r2SCAN+rVV10 run on amorphous HfO2 with 6.7 OH per nm², reaction C4H10O3P* + H* → BuPO3H2 at a full inhibitor layer of butylphosphonic acid (bound by BuPO3H2 + OH* → PC4H10O3* + H2O; 3.3 per nm²), 1.19 nm² cell (remark: this method missed its lab check on layers' densities and losses; one patch of a glass that a learned potential made; other bonds change too) finished: reaction energy excluding product desorption = 0.82 eV, energy of reaction to the separated products = 4.00 eV, desorption energy of the gaseous by-product = 3.17 eV
ωB97X-D3(BJ) run on gas-phase formation of HfHCl3 and AlH2Cl from HfCl4 and AlH3 via ligand exchange finished: Hf–Cl bond distance (reacting bond, first reactant) = 2.31 Å, first-reactant Mayer bond order for the Hf–Cl bond that undergoes reaction = 1.17, Hirshfeld atomic charge on hafnium in reactant 1 = 0.66 e, Al–H bond length (reacting bond, second reactant) = 1.59 Å, Mayer bond order of the reacting Al-H bond in the second reactant = 0.95, Hirshfeld charge on Al in the second reactant = 0.49 e